Simulation summary

α-cristobalite SiO2(101) surface with 4.9 single silanol groups per nm², band of the O-C stretch of CH3 bonded to O (the 3rd highest in wavenumber of 3 such; one mode per cell) at the reacting site before the step O-Hf(OMe)3* + H2S → O-Hf(OMe)2(SH)* + MeOH (earlier: Hf(OMe)4 monomer binds at O-H and loses OMe as MeOH), cell covering 1.6 square nanometres; rev-vdW-DF2 (remark: not checked against measurements); infrared intensity (per cell, field normal to the surface) 0.0 km/mol
hydroxylated α-Al2O3(0001) with a bridging OH density of 15.3 nm⁻², band of the rock of CH3 bonded to C (mixed with the twist of CH2 bonded to C and Zn; wag of CH2 bonded to C and Zn; the lower in wavenumber of 2 such; 2 modes per cell) at the reacting site after the step O-SiMe3* + ZnEt2 → O-ZnEt* + SiMe3Et (earlier: SiMe3(NMe2) binds at O-H and loses NMe2 as HNMe2), cell covering 1.4 square nanometres; rev-vdW-DF2 (remark: not checked against measurements; the product may have lower forms); infrared intensity (per cell, field normal to the surface) 0.7 km/mol
H-terminated Si(100)-(2×1) (one H per dimer atom), band of the scissor of CH2 bonded to C and N (mixed with the antisymmetric deformation of CH3 bonded to C; 3 modes per cell) at the reacting site after the step Si-H* + Hf(NEt2)4 → Si-Hf(NEt2)3* + HNEt2, cell covering 1.2 square nanometres; GGA-PBEsol (remark: not checked against measurements; the product may have lower forms); infrared intensity (per cell, field normal to the surface) 1.7 km/mol
amorphous InGaZnO4 surface carrying 6.9 × 10¹⁴ OH/cm², band of the skeletal bend at Si bonded to four O (mixed with the skeletal bend at O bonded to C and Si; rock of CH3 bonded to C; the higher in wavenumber of 2 such; one mode per cell) at the reacting site after the step O-H* + Si(OEt)4 → O-Si(OEt)3* + EtOH, cell covering 1.2 square nanometres; GGA-PBEsol (remark: not checked against measurements; one small patch, and a learned potential made the glass; the product may have lower forms; rough, from few k-points); infrared intensity (per cell, summed over both in-plane directions) 52 km/mol